## PdPtSn8 (C222)
LAK results
remark: doubtful: it includes the strain energy of another functional's geometry
formation enthalpy: 0.00 eV per atom

## MgHfB4 (Pmmm)
r2SCAN results
formation enthalpy: -0.59 eV per atom

## NiPdGe2 (Pmn21)
PBEsol results
formation enthalpy: -0.40 eV per atom

## PbRuO4 (P-421m)
PBEsol results
formation enthalpy: -1.03 eV per atom

## Nb4C5 (I4/m)
PBE results
formation enthalpy: -0.06 eV per atom

## Sn2CuO3 (P4/nmm), sheet, 1 layer
LDA results
formation enthalpy: -1.08 eV per atom

## Cu4SiGeO8 (I-4m2)
vdW-DF-cx results
formation enthalpy: -1.18 eV per atom

## MgZnGeO4 (Imma)
PBEsol+D3(BJ) results
remark: doubtful: it includes the strain energy of another functional's geometry
formation enthalpy: -2.02 eV per atom

## WMoTe4 (Cm)
PET-OMat-S+D3(BJ) (machine-learned potential) results
formation enthalpy: -0.18 eV per atom

## Pb4Te3Se (Pm-3m)
LAK results
formation enthalpy: -0.53 eV per atom

## TiNiGe (Pnma)
PBE results
formation enthalpy: -0.68 eV per atom

## Ga5P2As3 (Imm2)
MACE-MPA-0 (machine-learned potential) results
formation enthalpy: -0.39 eV per atom

## TaW (Cmmm)
PBEsol results
remark: doubtful: it includes the strain energy of another functional's geometry
formation enthalpy: -0.06 eV per atom

## ilmenite-type NaNbO3 (R-3)
MACE-MPA-0 (machine-learned potential) results
formation enthalpy: -2.59 eV per atom
observed: NaNbO3 (Pbcm): formation enthalpy = -1315.9 kJ/mol (298 K)

## Ni2Pt4Ge3 (Amm2)
SevenNet-l3i5 (machine-learned potential) results
formation enthalpy: -0.34 eV per atom

## CaO
r2SCAN results
remark: doubtful: it includes the strain energy of another functional's geometry
formation enthalpy: -3.24 eV per atom
observed: formation enthalpy = -151.9 kcal/mol (cubic)

## Hf2ZrCN2 (Imm2)
PBE results
remark: doubtful: it includes the strain energy of another functional's geometry
formation enthalpy: -1.60 eV per atom

## Pb4SnTe5 (C2/m)
PBEsol results
formation enthalpy: -0.36 eV per atom

## B27 FeB
PBEsol results
formation enthalpy: -0.43 eV per atom
observed: formation enthalpy = -17 kcal/mol (298 K)

## Fe2PtNi (Pmmm)
SevenNet-l3i5 (machine-learned potential) results
remark: doubtful: it relaxed to a cell whose proportions differ from the given one's by over 8%
formation enthalpy: -0.20 eV per atom

## Al4BAs5 (Imm2)
PBEsol results
formation enthalpy: -0.26 eV per atom

## Sb2Se2S, sheet
PBEsol results
formation enthalpy: -0.22 eV per atom

## ScInGaAlO6 (R3)
SevenNet-l3i5 (machine-learned potential) results
formation enthalpy: -2.42 eV per atom

## BiSbSeTe2 (R3m), sheet, 1 layer
PBEsol+D3(BJ) results
remark: doubtful: it includes the strain energy of another functional's geometry
formation enthalpy: -0.08 eV per atom

## TiTa2NbC4 (P2/m)
PET-OMAD-S (machine-learned potential) results
formation enthalpy: -0.78 eV per atom

## Ge4TeS3, sheet
MACE-MPA-0 (machine-learned potential) results
formation enthalpy: -0.17 eV per atom

## AlB3Sb2As2 (Cmm2)
PBEsol+D3 results
remark: doubtful: it includes the strain energy of another functional's geometry
formation enthalpy: 0.29 eV per atom

## Sn3S4Se2 (Cm)
PET-OMat-S+D3(BJ) (machine-learned potential) results
formation enthalpy: -0.48 eV per atom

## antifluorite Li2Te
r²SCAN+D3(BJ) results
remark: doubtful: it includes the strain energy of another functional's geometry
formation enthalpy: -1.21 eV per atom
observed: formation enthalpy = -355.64 kJ/mol, or -1.2287 eV/atom (298.15 K)

## Ga3AlN3P (Cm)
PBEsol results
formation enthalpy: -0.51 eV per atom

## rock-salt ScC (Fm-3m)
PET-OMAD-S (machine-learned potential) results
formation enthalpy: -0.22 eV per atom

## CsRbCd2Br6 (Fm-3m)
r2SCAN results
formation enthalpy: -1.56 eV per atom